Simulation summary

According to rev-vdW-DF2//r²SCAN+rVV10, the reaction Ru(EtCp)2 → C14H17Ru* + H* (by C-H scission; Ru(EtCp)2 = bis(ethylcyclopentadienyl)ruthenium) at a full inhibitor layer of diethyl disulfide (bound by Et2S2 → 2 C2H5S*; 2.5 per nm²) on clean Ru(0001) (1.57 nm² of surface per supercell) (remark: not checked against measurements; the inhibitors move aside, over an unknown barrier) has an energy of the adsorbed products relative to the separated reactants of 0.11 eV.
According to rev-vdW-DF2, the reaction Al(N(CH3)2)(CH3)2* → Al(N(CH3)2)(CH3)* + CH3* on Mo(111) (remark: this method puts whole depositions too far uphill) has a reaction energy for separately adsorbed reactants and products of 0.03 eV.